DFT results

## Ba3SrS4 (Cmmm)
r2SCAN meta-GGA results
remark: doubtful
CBM effective mass: 0.44 m_e